DFT results

## vacant O site in amorphous In–Ga–Zn oxide (In:Ga:Zn = 1:1:4), averaged over sites
r2SCAN results
remark: a learned potential made the glass; probably too shallow; leaves out levels buried in the valence band, so may be too shallow; some of its traps are shallow in r2SCAN, and may ionise in a larger cell
filled Kohn-Sham defect level relative to the conduction band minimum (charge 0): -0.75 eV

## HfRuSb [F-43m, no. 216], r2SCAN-optimized geometry
PBEsol + Boltzmann transport with a constant mean free path results
remark: the same calculation in r2SCAN missed its lab check
ordinary weak-field Hall coefficient at 295 K (negative if electron-like): 2.23 ×10⁻¹⁰ m³/C

## splitting of the SiF2-Si bond by HF2⁻ at a (100)-type edge atom of a water-solvated ten-atom silicon cage with dangling bonds saturated by hydrogen, 3 additional explicit water molecules, 1 M etchant, associative mechanism
ωB97M-V/SMD//B3LYP-D4 results
remark: this method missed its lab check
electronic energy of the reactant complex relative to the separated reactants: -39.2 kJ/mol
electronic energy of the first transition state relative to the separated reactants (Si-F forms): -41.8 kJ/mol
electronic energy of the first intermediate relative to the separated reactants (adduct): -69.8 kJ/mol
electronic energy of the second intermediate relative to the separated reactants (with the bond broken and a new group on the center): -25.2 kJ/mol
electronic energy of the third transition state relative to the separated reactants (H transfer): -11.0 kJ/mol
electronic energy of the product complex relative to the separated reactants: -185.4 kJ/mol

## crystalline germanium (Fd-3m) with 6.8×10²⁰ cm⁻³ of indium impurities occupying 1.56% of the lattice sites, periodic dopants in the neutral charge state, undoped r2SCAN lattice vectors, spin-orbit effects omitted, bottom of the conduction band taken at L
TASK on r2SCAN geometries results
remark: the same calculation in HSE06 missed its lab check; the band edge that is followed isn't the host's outermost in this method
calculated change in the band gap (undoped host with as many holes in jellium): 0.008 eV

## two-atom system of uncharged O and Pt in free space, lowest electronic state found, classical scattering, repulsive part of the potential, O projectile on a stationary Pt target, lab-frame energy
scalar-relativistic r2SCAN results
remark: not checked against measurements
nuclear stopping cross section (at 108 eV): 43.2 eV Å²
nuclear stopping cross section (at 325 eV): 81.4 eV Å²
nuclear stopping cross section (at 1082 eV): 145 eV Å²
nuclear stopping cross section (at 3246 eV): 212 eV Å²

## gas-phase dissociative electron attachment e⁻ + HfCl4(PMe3) → HfCl3(PMe3) + Cl⁻
r2SCAN-D4//ωB97X-D3(BJ) results
remark: not checked against measurements
thermochemical threshold energy at 0 K: 1.49 eV

## gaseous NiCp, name: (cyclopentadienyl)nickel
r2SCAN-D4//ωB97X-D3(BJ) results
vertical ionization energy: 6.56 eV
adiabatic ionization energy: 6.61 eV

## monolayer H-WSTe (Te–W–S, Te side down) stacked on monolayer MoSe2 in the AbA CbC configuration, stacking notation starts at the bottom, capitals mark anions, common in-plane lattice imposed on the layers
optB86b-vdW results
remark: not checked against measurements
electrostatic potential step (vacuum above minus below): -1224.6 mV
interlayer shear mode of rigid layers: 8.4 cm-1
interlayer breathing mode of rigid layers: 24.8 cm-1

## gas-phase dissociative ionization e⁻ + MoCpH → MoH⁺ + Cp + 2 e⁻
ωB97M-V//ωB97X-D3(BJ) results
remark: not checked against measurements; a ground state's spin is unsure
thermochemical threshold energy at 0 K: 10.61 eV

## a free-standing (100) film of 6 cation layers cut from rutile (P42/mnm) TiO2, 2×2 cell, with 1 H2O taken up on each face per 54 Å² cell
r2SCAN+rVV10 results
remark: not checked against measurements
spacing between cation layers 1 and 2 (counted from the surface, mean of both faces): 2.248 Å
spacing between cation layers 2 and 3 (counted from the surface, mean of both faces): 2.336 Å
spacing between cation layers 3 and 4 (counted from the surface, mean of both faces): 2.271 Å

## copper dialuminide [I4/mcm, no. 140], unsupported 1.84-nm-thick nanosheet with (110) faces, made, 17 atomic layers, symmetric Al termination, as-cut d12 = 1.35 Å to the subsurface Al layer
r2SCAN results
relaxed interlayer spacing (layers 1 and 2 from the top): 1.230 Å
relaxed interlayer spacing (layers 2 and 3 from the top): 0.911 Å
relaxed interlayer spacing (layers 3 and 4 from the top): 0.701 Å

## boundary of a (11-25) twin in WC (structure type WC)
r2SCAN results
radius of the largest interstitial hole, to the nearest nucleus: 2.02 Å

## Cu(111) + adatom, reaction Cu* + Hhfac(g) + PMe3(g) → Cu(hfac)(PMe3)(g) + 0.5 H2(g) at the added Cu atom (originally bonded to 3 Cu), surface area of 1.37 nm² per cell
r2SCAN+rVV10 results
remark: not checked against measurements
overall reaction energy per atom removed: -1.02 eV

## SiCl4 adsorbed on H-terminated Ge(100)-(2×1) with one H per dimer atom, molecular adsorption, coverage 0.78 nm⁻²
RPA@PBEsol//r2SCAN+rVV10 results
remark: not checked against measurements
adsorption energy (negative if bound): -0.30 eV

## product complex of the gas-phase protolysis RhCp(CO)2 + CH3OH → Rh(CH3O)(CO)2 + CpH, multiplicity: singlet
ωB97X-D3(BJ) results
H-C distance (bond that the reaction forms): 1.10 Å
H-C Mayer bond order (bond that the reaction forms): 0.92

## C [Fd-3m], Cu on C's site, charge +1, spin 1, about C3v symmetry, nucleus: Cu with 7 C at 1.79 to 2.48 Å, part of the defect and with the most spin
PBEsol on HSE06 geometries results
remark: transition-metal guests' couplings missed their lab check; the orbital term is left out, and may be large
axial ⁶³Cu hyperfine coupling b (A∥ = a + 2b): -78.5 MHz

## titanium trialuminide [I4/mmm, no. 139], La substitutional on Al (La_Al), most favorable crystallographically distinct site, rich conditions limited only by the pure elements or spontaneous vacancies, no other intermetallics or compounds included
PBEsol on r2SCAN geometries results
remark: not checked against measurements
solution energy (Ti-rich, La from bulk La): 1.66 eV
solution energy (Al-rich, La from bulk La): 2.20 eV

## SiH3(NiPr2) adsorbed on the clean AlN(10-10) surface, coverage 1.08 per nm², reacted: split into SiC6H16N (on Al and N) and H (on Al), 1 Si-H bond opened
HSE06-D3//r2SCAN+rVV10 results
remark: not checked against measurements; other products may be lower
reactive adsorption energy from the gas (negative if exothermic): -4.03 eV

## the gas-phase dissociative ionization e⁻ + Sc(SiH3)3 → Sc(SiH3)2⁺ (rearranged) + SiH3 + 2 e⁻
CCSD(T)//ωB97X-D3(BJ) results
remark: not checked against measurements
thermochemical threshold energy at 0 K: 8.80 eV

## Ta (single atom) / free-standing pristine 1L 1H-MoSe2
RPBE on r2SCAN+rVV10 geometries results
remark: not checked against measurements; the top is a crossing of two electronic states; a trap on the path costs more to leave; the highest hop lies on one face, not in the crossing
barrier to pass through the sheet from where it lands: 0.36 eV

## gas-phase silylation Sc(MeCp)3 + SiH4 → Sc(MeCp)2(SiH3) + MeCpH, MeCpH: 1-methylcyclopentadiene
ωB97M-V//ωB97X-D3(BJ) results
remark: not checked against measurements
activation enthalpy at 298 K (from separated reactants, singlet path): 105.9 kJ/mol

## gas-phase dissociation AlMeBr → AlBr + CH3
ωB97M-V//ωB97X-D3(BJ) results
remark: not checked against measurements
bond dissociation energy at 0 K: 1.34 eV

## rearranged form of amorphous Al2O3 with F, after replacing 5.4 O per nm² by 2 F each, removal of one surface atom as AlF3(g), 1.11 nm² cell
r2SCAN+rVV10 results
remark: not checked against measurements; a rebuilt layer, which a real surface needn't reach; an upper bound; one patch of a glass that a learned potential made
removal energy (at the easiest site found, with any ligands taken from the surface): 3.76 eV

## zinc-blende GaAs [F-43m], Si on Ga's site next to a vacancy of As, net spin 1 μB at charge +1 and 0 μB at charge 0
r2SCAN + one-dimensional multiphonon theory with HSE06 coupling results
remark: one charge is never the lowest (negative U); from an extrapolated curve; other routes probably dominate; such values missed their lab check badly, and real capture can be far faster
direct multiphonon capture cross-section at 300 K (electron capture at charge +1): 1.7e-19 cm²